compound  system  functional  remark  NQCC C_Q for ¹⁷O [MHz]
amorphous InGaZnO4 (cooled at 270 K/ps)  O atom (bonded to 3 In and 1 Ga at 1.89 to 2.35 Å), defect-free, quenched sample 1  HSE06 on r2SCAN geometries  such values missed their lab check; a learned potential made the glass  1.97